Y₀.₆₂₅La₀.₃₇₅VO₄ (I4₁/amd), chemically disordered alloy | HSE | bandgap calculated with spin–orbit coupling (SOC): 4.51 eV | calculated bandgap bowing coefficient b: 0.11 eV